First-principles data

With HSE06, we obtain for Na3PaF8 in I4/mmm a calculated direct gap E_g^dir of 6.66 eV, a calculated E_g^SOC of 6.47 eV and a calculated E_g^dir (with SOC) of 6.49 eV.

Calculations on Y4Rh2Pd in R-3m, No. 166 with r2SCAN yield an elastic shear modulus of 32.8 GPa, a modulus of elasticity in tension of 87.5 GPa, a Poisson's ratio of 0.33, a ρ of 6.92 g/cm3, a bulk modulus −V(∂P/∂V) of 88.1 GPa and an elastic anisotropy index Aᵁ of 1.4.